Within r2SCAN+rVV10, C17H16BrNO (P21) is found to have a mean atomic volume of 10 A^3/atom. Within r²SCAN, In3Ag5Ba2 (Ibam) is found to have a NN Ag–In separation of 2.81 angstrom and a NN Ba–Ag separation of 3.49 angstrom. Within r²SCAN, KHgScF6 (P-31c) is found to have a theoretical bandgap energy of 4.0 eV. Within r²SCAN, GaZn2Pd4Ca (R-3m) is found to have a Re(ε) at 633 nm of -7.7 and an imaginary permittivity ε″ at 633 nm of 10.